Simulation summary

gaseous GaMe3(PH3), name: trimethyl(phosphine)gallium by ωB97X-D3(BJ) → ZPE correction 3.649 eV
Ga2O3 with an amorphous structure, O atom (bonded to 4 Ga; 3.28 Å from the defect) at an O vacancy (charge +2; the missing O was bonded to 4 Ga; nearest metals Ga at 2.1 Å, Ga at 2.2 Å, Ga at 2.3 Å, Ga at 2.4 Å and Ga at 3.3 Å) by DFT-r2SCAN (remark: such values missed their lab check; a learned potential made the glass) → nuclear quadrupole coupling constant C_Q of ¹⁷O -1.38 MHz, EFG tensor asymmetry 0.66
gas-phase electron-impact dissociative ionization e + MoO2H → MoO2⁺ + H + 2e by ωB97M-V//ωB97X-D3(BJ) (remark: not checked against measurements) → minimum energy thermochemically required for the reaction at 0 K 11.66 eV
titanium monosilicide (Pnma), F interstitial by r²SCAN + defect scattering theory (remark: not checked against measurements; only the initial slope, as a whole at.% may add far less) → direction-averaged residual resistivity per atomic percent in the dilute limit 37.5 μΩ cm per at.%, a-axis residual resistivity per atomic percent in the dilute limit 39.4 μΩ cm per at.%, b-axis residual resistivity per atomic percent in the dilute limit 37.4 μΩ cm per at.%, Δρ_0,c per at.% in the dilute limit 35.6 μΩ cm per at.%
clean C54-TiSi2(001), reaction MoCp2H2 → MoH2(C5H5)* + C5H5* (MoCp2H2 = bis(cyclopentadienyl)dihydridomolybdenum), in-plane cell area 1.57 nm² by rev-vdW-DF2//r²SCAN+rVV10 (remark: r2SCAN+rVV10 missed its lab check on barriers; a higher saddle may lie on the way; other bonds change too; the adsorbed molecule has a nearly broken bond; the slab has a lower form) → transition-state energy relative to the adsorbed state 1.05 eV
elementary step CH3I* → CH3* + I* on the Ni-terminated (100) surface of δ-Ni2Si (axes b < a < c) by harmonic transition-state theory on rev-vdW-DF2 (remark: this method missed its lab check on barriers) → base-10 logarithm of the forward reaction rate constant in s⁻¹ at 200 °C 7.7, base-10 logarithm of the forward reaction rate constant in s⁻¹ at 300 °C 8.6, base-10 logarithm of the forward reaction rate constant in s⁻¹ at 400 °C 9.2, log10 of the backward rate constant in site⁻¹ s⁻¹ at 300 °C and unit coverages -1.6, log10 of the reactive sticking coefficient at 300 °C 0.0
second transition state in the aqueous cleavage of the Ge-H bond of Ge(GeH3)2(OH)-H (a cluster model of germanium) by HF2⁻, 3 further explicit waters, etchant at 1 mol/L, associative path; at this point: Ge-H breaks and H transfer by ωB97M-V/SMD//B3LYP-D4 → WBI(Ge–H_leaving) 0.35, partial charge on the central Ge from IAO population analysis 0.83 e, net atomic charge of the leaving H from IAO population analysis -0.27 e
reaction Ga(SH)(g) + e⁻ → Ga⁻(g) + SH(g) by PBE0-D3(BJ)//ωB97X-D3(BJ) (remark: not checked against measurements; an atom's spin-orbit lowering may be too small) → minimum energy thermochemically required for the reaction at 0 K 3.21 eV
diamond cubic Si (Fd-3m), S on Si's site, charge +1, spin 1/2, about C3v symmetry, nucleus: S with 4 Si at 2.42 to 2.46 Å, part of the defect, 2.45 Å from the atom with the most spin by PBEsol on HSE06 geometries (remark: the isotropic part lacks core polarization) → isotropic hyperfine parameter a for ³³S 262 MHz, ³³S axial hyperfine coupling constant b (where A∥ = a + 2b) 0.12 MHz
F-43m 3C-SiC with In impurities filling 3.7% of the Si sites (N_In = 1.8×10²¹ cm⁻³), periodic charge-neutral doping, pristine r2SCAN lattice constants, SOC not included by HSE06 on r²SCAN geometries (remark: not checked against measurements; its carriers are neither clearly free nor bound) → magnetic moment per dopant atom 1 μB, magnetic moment of the indium atom 0.09 μB, magnetic moment on the atoms neighboring In 0.35 μB
dissociative electron attachment to gas-phase Cr(OH)2 forming OH⁻ and Cr(OH) by r²SCAN-D4//ωB97X-D3(BJ) (remark: not checked against measurements) → minimum energy thermochemically required for the reaction at 0 K 2.43 eV
AlN (wurtzite), Gd content 8.33% of cation sites, σ = 0, Al44Gd4N48 SQS (one configuration), lowest path found for P reversal of 48 f.u., no constraint on the path by DFT (LDA) (remark: not checked against measurements) → energy barrier for polarization reversal 73.5 meV per formula unit
gaseous Rh(NMe2)⁺, quartet, cation of: (dimethylamido)rhodium by ωB97X-D3(BJ) (remark: a ground state's spin is unsure) → distance between the rhodium and nitrogen atoms 1.972 Å
hydroxylated monoclinic HfO2(-111), with 2.3 terminal OH and 2.3 bridging OH per nm², band of the O-H stretch of OH bonded to Hf (one mode per cell) at the reacting site before the step O-H* + SiMe3(NMe2) → O-SiMe3* + HNMe2, 1.3 nm² cell by rev-vdW-DF2 (remark: such values missed their lab check in r2SCAN+rVV10) → ω_harm 3684 cm-1
clean Co(0001), N atom (bonded to 2 H and C, and to Co of the surface) of intact adsorbed aniline, at a coverage of 1.19/nm² by r²SCAN ΔSCF on r²SCAN+rVV10 geometries (remark: its lab check passed, but had no case like this) → N 1s core-level binding energy relative to E_F (calibrated against one experimental peak) 400.42 eV
Al-terminated CsCl-type NiAl(100) with 3.8 O atoms per nm², deposited at random and annealed, 2-sample average, 131 Å² lateral cell by DFT-r2SCAN → average Al-O bonding distance, added atoms to substrate atoms 1.85 Å
gas-phase dissociative ionization e⁻ + nacnac → CH3NCCHC(CH3)NCH3⁺ + CH3 + 2 e⁻, parent molecule: the neutral radical of the N,N'-dimethyl-2,4-pentanediiminato ligand by PBE0-D3(BJ)//ωB97X-D3(BJ) (remark: not checked against measurements) → minimum energy thermochemically required for the reaction at 0 K 8.99 eV
interstitial O at the coincidence interface of Si-terminated NiSi2(111) with Ti-terminated TiN(111), one solute atom per 0.88 nm², matched at 7:12 surface cells, rotated by 10.9°, TiN strained by -2.8% and -2.8% by DFT-r2SCAN (remark: this method missed its lab check; an idealized interface, with no sites tried inside the TiN; the conductor would break within itself first) → Δ(2γ_int) per solute atom in the Rice-Wang model, solute on the TiN fracture surface (negative = embrittling) -2.49 eV, change in interfacial work of separation ΔW_sep per area, solute on the TiN side after fracture -0.45 J/m^2
clean W(110), reaction MoCl5 → MoCl4* + Cl* at a full inhibitor layer of butyltrihydroxysilane (bound by Si(nBu)(OH)3 → SiC4H11O3* + ½ H2; 5.4 per nm²), surface cell area 1.48 nm², p = 10 Pa by transition-state theory on rev-vdW-DF2//r²SCAN+rVV10 (remark: not checked against measurements; each molecule is taken to wait as the bound ion; from a constrained structure, not a true saddle; the adsorbed precursor is ionized, so this holds only at about one per cell; the final products' energy is unknown; the inhibitors move aside, over an unknown barrier; with estimated vibrations) → log10 of the net turnover frequency in s⁻¹ at 250 °C, neglecting competing reactions -44.0, log10 of the net turnover frequency in s⁻¹ at 400 °C, neglecting competing reactions -33.6, log10 of the net turnover frequency in s⁻¹ at 550 °C, neglecting competing reactions -27.8
Ta single atom + V_S(top) + V_S(bottom), nearest pair, in free-standing 1T-PtS2 monolayer by rev-vdW-DF2 on r²SCAN+rVV10 geometries (remark: the same calculation in r2SCAN+rVV10 missed its lab check; the empty opening is metastable; a lower state that displaces an atom of the sheet isn't counted) → depth of the deepest binding site below the free-atom energy (positive if bound) 8.44 eV
H2PO4⁻-induced splitting of Al(OH)2(H2O)-NHAl(OH)2(H2O) (AlN model cluster) at its Al–N bond under aqueous conditions, 3 additional explicit water molecules, 1 M etchant, pathway in which the metal first binds the incoming group by r²SCAN-D4/SMD//B3LYP-D4 (remark: this method missed its lab check; the metal has fewer neighbors than in many solids, so may react far more easily than its film; the metal may hold too few waters; ωB97M-V's barriers on metals are below measured ones; forms with a further bridge, which can be much lower, were left out) → Gibbs energy of activation at 25 °C taken as the largest increase from the reactants or any preceding minimum 42.1 kJ/mol, log10(k_Eyring/s⁻¹) per bond at 25 °C with 1 mol/L etchant 5.4
amorphous SiO2 with 4.1 OH/nm², inhibitor layer of pyrrole (bound by pyrrole + OH* → C4H4N* + H2O), in-plane cell area 1.45 nm² by rev-vdW-DF2//r²SCAN+rVV10 (remark: r2SCAN+rVV10 missed its lab check on layers' densities and losses; one patch of a glass that a learned potential made; the full layer is unfavourable at 200 °C and 100 Pa; the slab has a lower form; this layer may not form) → full-layer coverage, until sites run out or further molecules gain over 0.6 eV less than the first 2.8 molecules per nm²
clean Si(001)-(2×1) with one top-layer Sn neighbour that is not bonded to the reaction site, at the nearest like site, reaction SiH3CH3(g) → SiH2CH3* + H* (dissociative adsorption) at the two atoms of one dimer (bare Si and bare Si), in-plane supercell area 2.36 nm² by r²SCAN+rVV10 (remark: this method missed its lab check on barriers) → forward reaction barrier from the adsorbed state 0.39 eV, TS energy vs. separated reactants -0.27 eV, reverse barrier height E_b,rev 2.02 eV
gas-phase dissociative ionization e⁻ + Ta(NtBu)(OH)3 → Ta(OH)3 + NtBu⁺ (rearranged) + 2 e⁻ by r²SCAN-D4//ωB97X-D3(BJ) (remark: not checked against measurements) → minimum energy thermochemically required for the reaction at 0 K 11.86 eV
Zn5Ba (Cmcm), cell edges a, b, c in order of decreasing length by DFT-r2SCAN → a-axis length 10.781 Å, b-axis length 8.297 Å, c 5.269 Å
a-Si3N4 (NH2 areal density = 4.3 nm⁻², NH areal density = 4.3 nm⁻²), etch step (*N)2(*NH)Si(NH2) + H2O(g) → (*N)2(*NH)Si(OH) + NH3(g) (H2O replacing NH2), at the Si atom initially coordinated to four N atoms at 1.71, 1.71, 1.81 and 1.85 Å, breaking the 1.71 Å bond, 1.16 nm² supercell by HSE06-D3(BJ)//r²SCAN+rVV10 (remark: not checked against measurements; a better way to the gas may need less; its edge-sharing tetrahedra may be unusually reactive; one patch of a glass that a learned potential made; one site of one small amorphous model; other bonds change too; the surface is metastable, as it has a lower form) → E_des of the gaseous product 0.57 eV
ceria (cerium(IV) oxide) (Fm-3m), Ru interstitial by DFT-HSE06 (remark: a lower state may be missing; less sure for a partly filled d or f shell; r2SCAN misplaces the host's 4f levels; a charge may not be stable; the host's gap may be too narrow; this method missed its lab check) → (3+/4+) thermodynamic transition level above the valence band edge 2.10 eV, (3+/4+) thermodynamic transition level below the conduction band edge 1.53 eV, (2+/3+) thermodynamic transition level above the valence band edge 2.23 eV, (2+/3+) thermodynamic transition level below the conduction band edge 1.40 eV
gaseous PCl2(OtBu) by PBE0-D3(BJ) → P-Cl bond length (central atom to ligand) 2.091 Å, P-O bond length (central atom to ligand) 1.574 Å, IAO atomic charge at the P centre 0.93 e, q_Bader(P), central atom 1.87 e
tetragonal (P42/nmc) HfO2 with Y on 6.25% of the cation sites and compensating vacancies on 1.56% of the O sites, clamped to the polar phase's (001) plane at +2% biaxial strain, in its own lowest orientation, one quasi-random Hf30Y2O63 cell by r²SCAN+rVV10 (remark: the tetragonal cell is distorted, and is tetragonal only on average) → effective number of nearest neighbors of Y 7.4, mean interatomic distance from Y to its bonded neighbors 2.331 Å, effective number of nearest neighbors of Hf 6.2, mean interatomic distance from Hf to its bonded neighbors 2.117 Å, effective number of nearest neighbors of O 3.2, mean interatomic distance from O to its bonded neighbors 2.126 Å
an isolated pair of neutral Mn and Sn atoms, lowest electronic state found by scalar-relativistic r²SCAN → gap from the lowest to the next electron configuration found with the atoms 1.2 Å apart 0.01 eV, gap from the lowest to the next electron configuration found with the atoms 1.3 Å apart 0.13 eV, gap from the lowest to the next electron configuration found with the atoms 1.4 Å apart 0.01 eV, gap from the lowest to the next electron configuration found with the atoms 1.5 Å apart 0.14 eV, gap from the lowest to the next electron configuration found with the atoms 1.6 Å apart 0.06 eV, gap from the lowest to the next electron configuration found with the atoms 1.8 Å apart 0.37 eV
indium gallium zinc oxide (P2/m), Tc dopant on a Ga site, ordered cations, spin moment of 2 μB in the +2 charge state and 3 μB in the +1 charge state by HSE06 + one-dimensional multiphonon theory (remark: from an extrapolated curve; other routes probably dominate; such values missed their lab check badly, and real capture can be far faster) → σ_n (direct multiphonon, 300 K, q = +2) 1.1e-16 cm², σ_n (direct multiphonon, 150 K, q = +2) 1.7e-16 cm², σ_n (direct multiphonon, 450 K, q = +2) 8.6e-17 cm², nonradiative electron capture coefficient at 300 K, direct multiphonon emission, for a center initially in charge state +2 2.6e-09 cm³/s, activation energy of the electron capture cross-section near 300 K, charge state +2 -0.02 eV
amorphous multicomponent oxide with In, Ga and Zn cations in a mole ratio of 3:1:1, In atom (bonded to 5 O; 2.68 Å from the defect) at interstitial H (charge -1; as H on metal; nearest metals Zn at 1.7 Å, In at 1.9 Å, Zn at 2.3 Å, In at 2.7 Å and In at 3.3 Å) by LAK on r²SCAN geometries (remark: such values missed their lab check, which had only other elements; a learned potential made the glass; usually not the lowest form at this charge; includes a lasting rearrangement of the glass) → ¹¹⁵In NMR quadrupolar coupling parameter C_Q 154 MHz